DFT results

compound & space group & case & theory & remark & result \\
\hline
La$_{2}$SeS$_{2}$ & I$\bar{4}$2d & - & r2SCAN meta-GGA & - & ρ 5.33 g/cm^3; E$_{compound}$ − E$_{competing}$ phases 29 meV atom⁻¹; cohesive energy of the solid 5.70 eV/atom \\
Zn$_{2}$Ni$_{3}$OsO$_{8}$ & R$\bar{3}$m & - & r2SCAN meta-GGA & the magnetic order is undecided & net magnetization 0.00 μB/atom \\
CaB2O4 & I-4 & - & HSE06 hybrid DFT & - & calculated band gap 8.68 eV \\
ordered Cs$_{0.75}$Rb$_{0.25}$Sn & P2$_{1}$/m & - & r2SCAN meta-GGA & - & ρ 4.14 g/cm^3; cohesive energy of the solid 2.37 eV/atom \\
LiCuMnS$_{2}$ & P2/m & - & r2SCAN meta-GGA & - & current spin polarization along the optimal direction 0.0 %; maximum altermagnetic spin splitting 0.00 eV; mean altermagnetic band splitting 0.000 eV \\
Yb2Ta3Ge4 & P21/c & - & r2SCAN meta-GGA & - & ρ 11.83 g/cm^3; E$_{compound}$ − E$_{competing}$ phases -25 meV atom⁻¹; cohesive energy of the solid 5.43 eV/atom; N(E$_{F}$) 0.69 per eV per atom \\
Ca$_{4}$Bi$_{2}$As & I4/mcm & - & DFT (PBE) & - & ρ 5.00 g/cm^3; cohesive energy of the solid 3.10 eV/atom; N(E$_{F}$) 0.55 per eV per atom \\
Y$_{3}$Pd$_{4}$Ge$_{4}$ & Immm & - & r2SCAN meta-GGA & - & net magnetization 0.00 μB/atom \\
ZrTaO3F3 & R3 & no spin & r2SCAN meta-GGA & - & average volume per atom 16.1 Å³/atom \\
Li2Sr2O3 & I213 & - & HSE06 hybrid DFT & - & calculated direct gap E$_{g}$^dir 3.80 eV; ρ 3.58 g/cm^3; E$_{compound}$ − E$_{competing}$ phases 147 meV atom⁻¹ \\
ZrIrTe & P4/nmm & - & r²SCAN+rVV10 & - & ρ 10.63 g/cm^3; cohesive energy of the solid 6.12 eV/atom; N(E$_{F}$) 0.354 per eV per atom \\
BaSi$_{2}$S$_{5}$ & Fd$\bar{3}$m & start: r²SCAN & G₀W₀@r²SCAN & - & minimum direct band gap E$_{g}$ (G0W0 on r2SCAN) 4.68 eV; minimum direct gap minus fundamental gap from G0W0 on top of r2SCAN 0.06 eV \\
La$_{4}$Co$_{3}$Ni & Pmm2 & - & DFT (PBE) & - & net magnetization 0.00 μB/atom \\
CsLi$_{2}$P & R$\bar{3}$m & - & r2SCAN meta-GGA & - & average volume per atom 25.6 Å³/atom \\
BaCdH$_{4}$ & P2$_{1}$/c & - & r2SCAN meta-GGA & - & net magnetization 0.00 μB/atom \\
tetracobalt nitride & Cmcm & - & DFT (PBE) & - & average volume per atom 10.0 Å³/atom \\